{"formula": "HfZr₂NbO₈", "sg": "P-4m2", "case": "(110) biaxial strain, ε = -3%", "xc": "DFT-PBE", "remark": "doubtful", "DOS near E_F (about ±0.4 eV) [states/eV per atom]": 0.246}
{"formula": "Ca₃VCAs₂", "sg": "P-6m2", "xc": "MACE-MPA-0 (machine-learned potential)", "remark": "without LO-TO splitting", "highest phonon wavenumber at q = 0 (without LO–TO splitting) [cm-1]": 307}
{"formula": "NaZnP", "sg": "P63mc", "xc": "PET-MAD-S 1.6 (machine-learned potential)", "formation enthalpy [eV atom⁻¹]": -0.50}
{"formula": "PdCoB₂", "sg": "P2₁/m", "xc": "DFT-PBE", "average distance from the Pd site to its 7 nearest neighbors [Å]": 2.338}
{"formula": "Fe", "sg": "I4/mmm", "case": "(100) biaxial strain, ε = -2%", "xc": "DFT-PBEsol", "calculated VBM–CBM gap [eV]": 0.00, "lab value": "unstrained Fe (Im-3m): band gap 0 eV (a metal, no gap)"}
{"formula": "Ti₃NbN₄", "sg": "Pm-3m", "xc": "rev-vdW-DF2", "DOS near E_F (about ±0.2 eV) [states/eV per atom]": 0.443}
{"formula": "Ni₄AlSi", "sg": "P-6m2", "xc": "DFT-PBE", "formation enthalpy [eV atom⁻¹]": -0.49}
{"formula": "hexagonal BN", "case": "+1% [1-100] uniaxial strain", "xc": "rev-vdW-DF2", "lattice parameter c [Å]": 6.551, "crystallographic density D_x [g/cm³]": 2.288, "mean nearest-neighbor separation [Å]": 1.452, "smallest first-neighbour distance of nitrogen [Å]": 1.452, "longest N bond length in the first coordination shell [Å]": 1.460, "mean strain normal to the load axis [%]": -0.082, "lab value": "unstrained BN (hexagonal, graphite-type, P63/mmc): a = 2.504, c = 6.6 Å; unstrained BN (layered, graphite-like, P63/mmc): density 2.25 g/cm³"}
{"formula": "AuIn₃", "sg": "P4₂/mnm", "xc": "SevenNet-0 (machine-learned potential)", "B_0 [GPa]": 38}
{"formula": "CaCdZn", "sg": "Ima2", "case": "(001) biaxial strain, ε = +1.5%", "xc": "PET-OMAD-S (machine-learned potential)", "ΔE vs. the undeformed cell [meV per atom]": 1.838, "direction-averaged in-plane stress σ_ip (positive for tension) [GPa]": 0.925}
{"formula": "Ag₇In₃", "sg": "P3m1", "case": "-0.8% [0001] uniaxial strain", "xc": "DFT-PBE", "remark": "doubtful: the k-mesh, or the interpolation on it, may be too coarse", "a [Å]": 3.061, "lattice parameter c [Å]": 24.94, "crystallographic density D_x [g/cm³]": 9.025, "mean nearest-neighbor separation [Å]": 2.955, "smallest first-neighbour distance of indium [Å]": 3.031, "longest In bond length in the first coordination shell [Å]": 3.727}
{"formula": "Bi₂Ru₂O₇", "sg": "Fd-3m", "case": "(001) biaxial strain, ε = +0.5%", "xc": "DFT (LDA)", "average volume per atom [Å^3/atom]": 12.1}